We ran DFT-r2SCAN on ordered Hg0.5Zn0.5S (P-4m2) and found that its shear modulus is 22.4 GPa, its Young's modulus is 60.5 GPa, its Poisson ratio is 0.35, its density is 6.07 g/cm³, its hydrostatic bulk modulus is 67.8 GPa and its universal anisotropy index is 0.90.
When PuSr2Rb3O6 (C2/m) is calculated with r2SCAN+U, the energy above hull is 0.0 meV/atom and the density is 5.74 g/cm³.
When RhPd5Se12 (C2/m) is calculated with r2SCAN+rVV10, the plasma frequency is 2.02 eV, the rms Fermi velocity is 4.47 ×10⁵ m/s, the resistivity times mean free path is 56.2 ×10⁻¹⁶ Ω m², the lowest plasma frequency is 1.55 eV, the highest plasma frequency is 2.22 eV and the resistivity times mean free path along best axis is 47.1 ×10⁻¹⁶ Ω m².
We ran DFT-r2SCAN on Ba2AlRuO6 (R-3m) and found that its energy of formation is -2.56 eV per atom.
We ran DFT-r2SCAN on ScGeSe (P4/nmm) and found that its shear modulus is 49.4 GPa, its Young's modulus is 124 GPa, its Poisson ratio is 0.25, its density is 5.55 g/cm³, its hydrostatic bulk modulus is 82.6 GPa and its universal anisotropy index is 0.65.
We ran r2SCAN+rVV10 on AcSm2Cs3Te6 (C2/m) and found that its distance to the next valence band is 0.00 eV.
We ran DFT-r2SCAN on ZnCuRh2 (Cm) and found that its states at the Fermi level per eV per atom of its element (Rh 4d) is 1.44, its states at the Fermi level per eV per atom of its element (Cu 3d) is 0.36 and its states at the Fermi level per eV per atom of its element (Zn 3d) is 0.016.
When Au5YCa4 (P4/mmm) is calculated with DFT-r2SCAN, the interband ε2 (3 eV) is 6.3 and the interband ε2 (5 eV) is 5.8.